{"compound": "IrSrBN (1 0 0) surface", "space_group": "P4/nmm", "system": "13.1 Å slab", "method": "r2SCAN", "density of states within about 0.2 eV of the Fermi level [states/eV per atom]": 0.425}
{"compound": "MgHf4Zr5", "space_group": "P4/mmm", "method": "HSE06", "density of states within about 0.2 eV of the Fermi level [states/eV per atom]": 0.957}
{"compound": "GaZnSr (11-20) surface", "space_group": "P63/mmc", "system": "6.8 Å slab", "method": "PBEsol", "remark": "doubtful", "density of states within about 0.2 eV of the Fermi level [states/eV per atom]": 0.916}
{"compound": "Zn3Ta (0001) surface", "space_group": "P63/mmc", "system": "6.7 Å slab", "method": "HSE06", "density of states within about 0.2 eV of the Fermi level [states/eV per atom]": 0.699}
{"compound": "FeAu4", "system": "(101) film, about 8 Å thick ({551} on the underlying cubic axes), with Ag for the outermost Au", "method": "r2SCAN", "density of states within about 0.2 eV of the Fermi level [states/eV per atom]": 0.457, "spin polarisation near the Fermi level [%]": -29.10, "largest spin moment on one atom [μB]": 3.208}
{"compound": "VTa8", "space_group": "I4/mmm", "method": "r2SCAN+SOC", "density of states within about 0.2 eV of the Fermi level [states/eV per atom]": 1.381}
{"compound": "Mn2Co3Ge", "space_group": "P-3m1", "system": "(10-10) surface, 3.5 Å film", "method": "PBEsol", "density of states within about 0.2 eV of the Fermi level [states/eV per atom]": 1.246, "spin polarisation near the Fermi level [%]": -32.12, "largest spin moment on one atom [μB]": 3.618}
{"compound": "Cu2La3", "space_group": "I4/mmm", "method": "OFR2", "density of states within about 0.2 eV of the Fermi level [states/eV per atom]": 1.131}
{"compound": "Ta5Pt", "space_group": "C2/m", "system": "(100) surface, 4.8 Å film", "method": "HISS", "remark": "doubtful", "density of states within about 0.2 eV of the Fermi level [states/eV per atom]": 0.710}
{"compound": "Sc2N (11-20) surface", "space_group": "P63mc", "system": "9.6 Å slab", "method": "optPBE-vdW", "density of states within about 0.2 eV of the Fermi level [states/eV per atom]": 0.990}
{"compound": "In3Au2", "space_group": "P63/mmc", "method": "vdW-DF", "density of states within about 0.2 eV of the Fermi level [states/eV per atom]": 0.367}
{"compound": "CoIr2 (1 0 0) surface", "space_group": "C2/m", "system": "18.6 Å slab", "method": "PBEsol", "density of states within about 0.2 eV of the Fermi level [states/eV per atom]": 1.271, "spin polarisation near the Fermi level [%]": -6.60, "largest spin moment on one atom [μB]": 1.471}
{"compound": "Al4NiPtRu2 (1 1 0) surface", "space_group": "P4/mmm", "system": "6.4 Å slab", "method": "HSE06", "density of states within about 0.2 eV of the Fermi level [states/eV per atom]": 0.320}
{"compound": "VB2", "system": "(10-11) film, thickness ~8 Å, Ti replacing the outermost V atoms", "method": "mBEEF", "density of states within about 0.2 eV of the Fermi level [states/eV per atom]": 0.272}
{"compound": "InRh2Ta2", "system": "(001) film, slab thickness of about 8 Å, indexed in the ordered cell, Ta atoms nearest the surface replaced with Nb", "method": "LDA", "density of states within about 0.2 eV of the Fermi level [states/eV per atom]": 1.003}
{"compound": "Al8In", "space_group": "I4/mmm", "method": "PBEsol", "density of states within about 0.2 eV of the Fermi level [states/eV per atom]": 0.430, "shear modulus (Hill average) [GPa]": 21.41, "Young's modulus (Hill average) [GPa]": 58.59, "elastic constant C11 [GPa]": 93.64, "elastic constant C12 [GPa]": 60.01, "elastic constant C13 [GPa]": 62.13}
{"compound": "AlZn4Sc5 (1 0 1) surface", "space_group": "P4/mmm", "system": "13.0 Å slab", "method": "PBEsol", "density of states within about 0.2 eV of the Fermi level [states/eV per atom]": 1.012}
{"compound": "Au8Sb", "system": "(110) film, thickness ~13 Å, Cu replacing the outermost Au atoms", "method": "EV93", "density of states within about 0.2 eV of the Fermi level [states/eV per atom]": 0.361}
{"compound": "Ru3Ta", "system": "(0001) film, thickness: approx. 9 Å", "method": "LDA", "density of states within about 0.2 eV of the Fermi level [states/eV per atom]": 0.903}
{"compound": "CoPtGe4", "space_group": "R-3m", "system": "(11-20) surface, 8.1 Å film", "method": "PBEsol", "density of states within about 0.2 eV of the Fermi level [states/eV per atom]": 0.548}
{"compound": "InAuPd4 (1 0 0) surface", "space_group": "C2/m", "system": "16.8 Å slab", "method": "HSE06", "remark": "doubtful", "density of states within about 0.2 eV of the Fermi level [states/eV per atom]": 0.299}
{"compound": "Al4ScY5 (1 1 0) surface", "space_group": "P4/mmm", "system": "10.1 Å slab", "method": "WC", "density of states within about 0.2 eV of the Fermi level [states/eV per atom]": 0.985}
{"compound": "Mg2NbPd3", "space_group": "P4/mmm", "method": "SG4", "density of states within about 0.2 eV of the Fermi level [states/eV per atom]": 0.413}
{"compound": "MoTi4Zr2N7 (1 0 0) surface", "space_group": "C2/m", "system": "9.6 Å slab", "method": "r2SCAN", "density of states within about 0.2 eV of the Fermi level [states/eV per atom]": 0.474}
{"compound": "AlHfC2", "space_group": "P4/mmm", "method": "HISS", "density of states within about 0.2 eV of the Fermi level [states/eV per atom]": 0.487, "mean Fermi velocity [10⁵ m/s]": 5.092}
{"compound": "GaAuCa (1 0 0) surface", "space_group": "Imm2", "system": "9.0 Å slab", "method": "rMS-RPBEl", "density of states within about 0.2 eV of the Fermi level [states/eV per atom]": 0.504}
{"compound": "Sc2Se", "system": "(100) film, thickness: approx. 7 Å", "method": "v2-sregTM", "density of states within about 0.2 eV of the Fermi level [states/eV per atom]": 1.034}
{"compound": "Hf5MnSb2", "space_group": "I4/mcm", "system": "(101) surface, 12.2 Å film", "method": "PBEsol", "density of states within about 0.2 eV of the Fermi level [states/eV per atom]": 0.932, "spin polarisation near the Fermi level [%]": 6.64, "largest spin moment on one atom [μB]": 1.307}
{"compound": "In2AgAuNi (11-20) surface", "space_group": "P3m1", "system": "6.6 Å slab", "method": "PBEsol", "density of states within about 0.2 eV of the Fermi level [states/eV per atom]": 0.621}
{"compound": "Ir2Pd3", "space_group": "R-3m", "system": "(10-11) surface, 7.1 Å film", "method": "r2SCAN", "density of states within about 0.2 eV of the Fermi level [states/eV per atom]": 1.285}
{"compound": "AuCoBaP", "space_group": "P4/nmm", "method": "LDA", "density of states within about 0.2 eV of the Fermi level [states/eV per atom]": 0.724, "spin polarisation near the Fermi level [%]": 12.06, "largest spin moment on one atom [μB]": 0.327}
{"compound": "GaCoSc2 (1 1 0) surface", "space_group": "Fm-3m", "system": "6.8 Å slab", "method": "HSE06", "remark": "not the ground state", "density of states within about 0.2 eV of the Fermi level [states/eV per atom]": 0.402, "spin polarisation near the Fermi level [%]": 25.83, "largest spin moment on one atom [μB]": 1.873}